Computed values

Calculations on Na2KBN2 (I4/mmm) with DD-r2SCANH yield a calculated smallest direct gap of 4.950 eV.
With DFT-r2SCAN, we obtain for Co5Si (Amm2) a total magnetic moment per atom of 1.4 Bohr magnetons per atom.
With DFT-PBEsol, we obtain for GaIn2Ge3 (Pm) (remark: doubtful: the cell and its end members may not have kept one structure) an alloy formation enthalpy from the I4/mmm parent compounds InGa2 and InGe2 of 12.71 meV per atom.
With DFT-r2SCAN, we obtain for ordered Sr0.5Ca0.5HgSn (P3m1) a density of states within about 0.2 eV of the Fermi energy of 0.134 states/eV per atom, a G_VRH of 27.49 GPa, a Hill-averaged Young's modulus of 68.45 GPa, a C11 of 92.23 GPa, a C12 of 42.95 GPa and a C13 of 26.29 GPa.
With PET-OMat-S (machine-learned potential), we obtain for MoTaTi2Si4 (Pmm2) a frequency of the lowest Γ-point optical mode (negative values denote imaginary frequencies) of 97.25 cm⁻¹.
Calculations on ordered MgS0.5Se0.5 (P-4m2) with TM yield a formation enthalpy of -1.0 eV/atom.
Calculations on ordered Sc0.75Ga0.25N (Cmmm) ((010)-plane biaxial strain: -1%) with DFT-PBEsol yield a frequency of the lowest Γ-point optical mode (negative values denote imaginary frequencies) of 79.32 cm⁻¹.
With DFT-HSE06, we obtain for PbTi2 (Cmcm) (remark: doubtful: it relaxed to a cell whose proportions differ from the given one's by over 8%) a frequency of the lowest Γ-point optical mode (negative values denote imaginary frequencies) of 75.66 cm⁻¹.
With HSE03, we obtain for PbFe2S4 (I4/m) a frequency of the lowest Γ-point optical mode (negative values denote imaginary frequencies) of -61.09 cm⁻¹.
Calculations on ordered MgSe0.5Te0.5 (I-42d) (3 GPa) with DFT-PBEsol yield a frequency of the lowest Γ-point optical mode (negative values denote imaginary frequencies) of 47.31 cm⁻¹, an average κL at room temperature of 3.850 W/m-K, a lattice thermal conductivity perpendicular to the c axis at room temperature of 3.924 W/m-K, a κL along the c axis at room temperature of 3.701 W/m-K and a direction-averaged lattice contribution to the thermal conductivity at room temperature with every element isotopically pure of 3.934 W/m-K.
With DFT (LDA), we obtain for IrAsTe (Pca21) (remark: doubtful: it includes the strain energy of another functional's geometry) a formation enthalpy of -0.5 eV/atom.
Calculations on stannite Cu2HgSiTe4 (I-42m) (+2% biaxial strain in the (110) plane) with DFT-PBEsol (remark: without LO-TO splitting) yield a highest phonon wavenumber at q = 0 (without LO–TO splitting) of 337 cm⁻¹.
With DFT-r2SCAN, we obtain for PdV3 (Cmmm) a formation enthalpy of -0.1 eV/atom.
Calculations on GaCuPt2 (Fm-3m) with PET-MAD-S 1.6 (machine-learned potential) yield a cell volume per atom of 14 Å3/atom.
With DFT-PBEsol, we obtain for HfO2 (P42/nmc) (+3% uniaxial strain along [001]) a frequency of the lowest Γ-point optical mode (negative values denote imaginary frequencies) of 63.59 cm⁻¹.
With GW (G0W0@HSE06), we obtain for Sc3AlN4 (Pm-3m) a calculated energy band gap of 1.8 eV.